Computed values

MS2 run on ScNbV4 in F-43m (remark: doubtful: the average over energy may be far from the value at the Fermi level itself, and can even change the other way) finished: electronic DOS in a window of about ±0.2 eV centered on the Fermi energy = 2.156 states/eV per atom
DFT-PBEsol run on Si₃C in #115 finished: electronic DOS in a window of about ±0.2 eV centered on the Fermi energy = 0.160 states/eV per atom, ⟨v_F⟩ = 4.223 10⁵ m/s, unscreened plasma energy averaged over polarisation directions = 2.133 eV, ω_p (basal plane) = 2.314 eV, directionally averaged resistivity–mean free path product = 51.41 10⁻¹⁶ Ω m², bulk resistivity × MFP, basal plane = 43.33 10⁻¹⁶ Ω m²
DFT (r2SCAN) run on SrZn₂Bi₂ in #164 finished: electronic DOS in a window of about ±0.2 eV centered on the Fermi energy = 0.053 states/eV per atom
DFT (r2SCAN) run on Al₂Ga₂N₃As in #156 finished: electronic DOS in a window of about ±0.2 eV centered on the Fermi energy = 0.097 states/eV per atom
hybrid DFT (HSE06) run on Au₂PdIn in #139 finished: electronic DOS in a window of about ±0.2 eV centered on the Fermi energy = 0.299 states/eV per atom, ⟨v_F⟩ = 12.39 10⁵ m/s
hybrid DFT (HSE06) run on LaTi₂Al₄ in #139 finished: electronic DOS in a window of about ±0.2 eV centered on the Fermi energy = 0.652 states/eV per atom, arithmetic mean of the Voigt and Reuss shear moduli = 52.40 GPa, E_VRH = 132.4 GPa, elastic constant C11 = 170.2 GPa, elastic constant C12 = 64.58 GPa, elastic constant C13 = 53.95 GPa
DFT (r2SCAN) run on Sc2Pd2HgAu in Amm2 finished: electronic DOS in a window of about ±0.2 eV centered on the Fermi energy = 0.433 states/eV per atom
DFT-PBEsol run on VTaP2 in Pmc21 finished: electronic DOS in a window of about ±0.2 eV centered on the Fermi energy = 0.383 states/eV per atom, arithmetic mean of the Voigt and Reuss shear moduli = 121.2 GPa, E_VRH = 295.9 GPa, ν (Hill average) = 0.221, aggregate compressional wave velocity V_P = 6.303 km s⁻¹, S-wave velocity of the polycrystalline material = 3.774 km s⁻¹
DFT (r2SCAN) run on Hf₂Ge in #140, -0.5% strain applied along the [110] axis finished: electronic DOS in a window of about ±0.2 eV centered on the Fermi energy = 0.330 states/eV per atom, E_strain = 0.343 meV per atom, uniaxial stress σ (positive in tension) = -1.134 GPa
WC run on Mg₂WPt₃ in #123 finished: electronic DOS in a window of about ±0.2 eV centered on the Fermi energy = 0.385 states/eV per atom
vdW-DF2 run on InAl₃N₃As in #160, +1.5% biaxial strain parallel to (0001) finished: electronic DOS in a window of about ±0.2 eV centered on the Fermi energy = 0.109 states/eV per atom, average of the two in-plane principal stresses (tension taken as positive) = 2.832 GPa
rVV10 run on HfSTe in #186 finished: electronic DOS in a window of about ±0.2 eV centered on the Fermi energy = 0.237 states/eV per atom
AM05 run on Sc₂CH₂ in #164 finished: electronic DOS in a window of about ±0.2 eV centered on the Fermi energy = 0.144 states/eV per atom
vdW-DF-C09 run on CaLaZnCu in #156 finished: electronic DOS in a window of about ±0.2 eV centered on the Fermi energy = 0.845 states/eV per atom
DFT (r2SCAN) run on Nb2Ti3Mn in R-3m finished: electronic DOS in a window of about ±0.2 eV centered on the Fermi energy = 0.761 states/eV per atom
DFT (LDA) run on VO in P4/nmm finished: electronic DOS in a window of about ±0.2 eV centered on the Fermi energy = 0.668 states/eV per atom, ⟨v_F⟩ = 3.863 10⁵ m/s